ZnInGaO4 [R3m], interstitial Al, ordered model, charge +3 by hybrid DFT (HSE06) (remark: its small supercell probably lowers the symmetry) → Al self-force constant along the softest principal axis 11.8 eV/Å², on-site force constant of Al along the intermediate principal axis 20.4 eV/Å², on-site force constant of Al along the stiffest direction 32.7 eV/Å²
rutile tin dioxide [P42/mnm, no. 136], substitutional Al impurity at the Sn site (Al_Sn), neutral, 1 unpaired electron by DFT (r2SCAN) (remark: sensitive to a small gap between the defect's levels) → Al self-force constant along the softest principal axis 7.8 eV/Å², on-site force constant of Al along the intermediate principal axis 10.0 eV/Å², on-site force constant of Al along the stiffest direction 14.6 eV/Å²